First-principles data

ZB GaAs, C–Mg defect pair (C_As–Mg_Ga)
functional: DFT-HSE06
remark: shallow levels aren't counted
only stable charge: -2 e

diamond cubic Si (Fd-3m), C substitutional
functional: DFT-HSE06
remark: shallow levels aren't counted
only stable charge: 0 e

zinc-blende Si0.5Ge0.5, Ga–P defect pair (Ga_Si–P_Si), ordered mixed crystal
functional: DFT-HSE06
remark: Ga_Si–P_Si(0) can rearrange into a lower defect; shallow levels aren't counted
only stable charge: 0 e

β-Ga2O3 (C2/m), Hf on Ga's site
functional: DFT-HSE06
remark: shallow levels aren't counted
only stable charge: 1 e